Calculated properties

compound; system; functional; remark; C_Q(⁶⁷Zn) [MHz]; asymmetry parameter η of the electric field gradient tensor
InGaZnO4 (amorphous, quench rate = 3 K/ps); "Zn atom (bonded to 4 O; to 5 O without the defect; 2.67 Å from the defect) at an O vacancy (charge 0; the missing O was bonded to 1 In, 1 Ga and 2 Zn; nearest metals In at 1.5 Å, Ga at 1.8 Å, Zn at 2.2 Å, Zn at 2.7 Å and Ga at 3.5 Å)"; r2SCAN; "such values missed their lab check; a learned potential made the glass; includes a lasting rearrangement of the glass"; 32.1; 0.58